Computed values

B3LYP-D4/C-PCM with no outer waters run on aqueous [Ni(NO3)(H2O)5]⁺, octahedral, triplet, ligand bound by 1 O; ligand, in any protonation state: nitrate finished: r(O–H) for the most positive H = 0.972 Å, zero-point vibrational energy (ZPVE) = 368.1 kJ mol⁻¹, nickel coordination number (CN) = 6
RPBE//rev-vdW-DF2 run on adsorbed NH2 on Mo(110) with preadsorbed NH at 12.5 per nm², periodic surface cell of 1.12 square nanometres (remark: the same calculation in rev-vdW-DF2 missed its lab check on clean surfaces) finished: formation energy relative to NH3(g) and H2(g) = 0.07 eV, shift in adsorption energy vs. the clean surface (positive if weaker) = 0.80 eV
harmonic transition-state theory on optB88-vdW//rev-vdW-DF2 run on surface reaction Al(CH3CH(CH2)CH3)(C5H5)* → Al(CH3CH(CH2)CH3)* + C5H5* on Al3Sc(111) (Al/Sc termination) (remark: the same calculation in rev-vdW-DF2 missed its lab check on barriers) finished: 200 °C forward rate constant, log10(k/s⁻¹) = 10.4, 300 °C forward rate constant, log10(k/s⁻¹) = 10.8, 400 °C forward rate constant, log10(k/s⁻¹) = 11.0, log10 kb (s⁻¹ per site, unit coverages) at 300 °C = 3.3
ωB97M-V/C-PCM//B3LYP-D4 run on Ge-Ge bond oxidation by aqueous H2O2 in wet etching of germanium (modeled as a GeF3-GeH3 cluster), multistep oxidation in 1 M etchant with 3 extra explicit solvent waters (remark: this method missed its lab check; the vibrations don't confirm a saddle) finished: Gibbs free energy change from the free reactants to the second transition state (formation of the Ge–O bond and 2 hydrogen transfers) at 25 °C = 59.1 kJ mol⁻¹